Calculated properties

With r²SCAN, we obtain for orthorhombic Ba₂IrO₅ [Pnma] (evaluated at temperature T = 600 K) a lattice thermal conductivity κL of 0.99 W/m-K, an isotopically pure lattice thermal conductivity of 0.99 W/m-K, a κ_lat (grain size 100 nm) of 0.92 W/m-K, a phonon thermal diffusivity Dph of 0.38 mm²/s, a ρc_v of 2.59 MJ/(m³ K) and a heat-capacity-weighted anharmonic phonon linewidth as a percentage of frequency of 7.0. Calculations on tetragonal Sr₄BiAsO [I4mm] with r²SCAN and r²SCAN+rVV10 yield a high-frequency dielectric constant of 7.35, an ionic part of the relative permittivity of 11.1, an optical refractive index of 2.71, a Δn of 0.086, a R (below Eg) of 0.213 and an electronic contribution to the polarizability of 33.4 Å³ per formula unit.